DFT results

[DFT-LDA] C30H20OTe (P-1, no. 2): hole mass (harmonic mean over directions) = 3.167 m_e
[r2SCAN meta-GGA] In3GaSe3S (Cm): hole mass (harmonic mean over directions) = 0.319 m_e
[r²SCAN+SOC] paraelectric lithium tantalate (remark: doubtful): hole mass (harmonic mean over directions) = 0.834 m_e
[mBEEF] BaP2HfO6 (R-3, no. 148): hole mass (harmonic mean over directions) = 0.852 m_e
[HSE06 hybrid DFT] KVCl6 (F-43m), -2% uniaxial strain along [111] (remark: doubtful): hole mass (harmonic mean over directions) = 1.845 m_e
[mBJ] thortveitite-type scandium disilicate, at 3 GPa: hole mass (harmonic mean over directions) = 4.015 m_e
[rev-vdW-DF2] TiPt2S6 (R-3), at 1.5 GPa: hole mass (harmonic mean over directions) = 0.606 m_e
[DFT-LDA] Cd2Al3GaSe8 (C2): hole mass (harmonic mean over directions) = 0.431 m_e
[TASK] Sn2SrBaSe4 (P2/m, no. 10) (remark: doubtful): hole mass (harmonic mean over directions) = 0.366 m_e
[r2SCAN meta-GGA] LiNbO3-type zinc metagermanate (R3c, no. 161), at 3 GPa: hole mass (harmonic mean over directions) = 2.455 m_e
[r²SCAN+D3(BJ)] C2HgN2Se2 (P2_1/c, no. 14), -3% uniaxial strain along [010] (remark: doubtful): hole mass (harmonic mean over directions) = 1.163 m_e
[rev-vdW-DF2] tellurium (C2/c, no. 15) (remark: doubtful: the gap is so narrow that the bands may be inverted): hole mass (harmonic mean over directions) = 0.755 m_e; vs experiment: Te (P3121): hole mass 0.19 m_e
[r²SCAN+D3(BJ)] CuAgBaSe2 (Cmme, no. 67): hole mass (harmonic mean over directions) = 0.569 m_e
[r2SCAN meta-GGA] HfAg2S2Se (C2/m, no. 12), +2% uniaxial strain along [010]: hole mass (harmonic mean over directions) = 0.728 m_e, energy relative to the unstrained cell = 1.765 meV/atom, uniaxial stress, positive in tension = 1.266 GPa
[HSE12] CrCa2O3I (P4/nmm, no. 129): hole mass (harmonic mean over directions) = 0.728 m_e, largest spin moment on one atom = 2.517 μB
[DFT-LDA] ScCdPS (R3m, no. 160): hole mass (harmonic mean over directions) = 1.626 m_e
[GGA-PBEsol] scheelite-type LuVO4 (I41/a), -0.8% biaxial strain in the (001) plane: hole mass (harmonic mean over directions) = 1.959 m_e, energy relative to the unstrained cell = 1.538 meV/atom, mean in-plane stress, positive in tension = -2.487 GPa
[DFT-LDA] Ga2CuPS2 (I-4m2, no. 119), +4.5% uniaxial strain along [001], other dimensions held (remark: doubtful: the gap is so narrow that the bands may be inverted): hole mass (harmonic mean over directions) = 0.178 m_e
[TM] ZrTiGe2O8 (I-4), +1.2% biaxial strain in the (001) plane: hole mass (harmonic mean over directions) = 1.013 m_e
[r2SCAN meta-GGA] RaMgSbH (P3m1): hole mass (harmonic mean over directions) = 0.473 m_e, shear modulus (Hill average) = 24.34 GPa, Young's modulus (Hill average) = 59.45 GPa, elastic constant C11 = 82.59 GPa, elastic constant C12 = 27.17 GPa
[GGA-PBEsol] Zn3Mg2Se2O3 (P1, no. 1), on the lattice of Mg2Zn3S2O3: hole mass (harmonic mean over directions) = 1.911 m_e
[SCAN] NaGeBiTe3 (P3m1, no. 156), +2% uniaxial strain along [0001], other dimensions held: hole mass (harmonic mean over directions) = 0.442 m_e
[r²SCAN+D3(BJ)] GeIBr2 (C2/m): hole mass (harmonic mean over directions) = 2.169 m_e
[rVV10] CI3F (Pnma, no. 62) (remark: doubtful): hole mass (harmonic mean over directions) = 1.055 m_e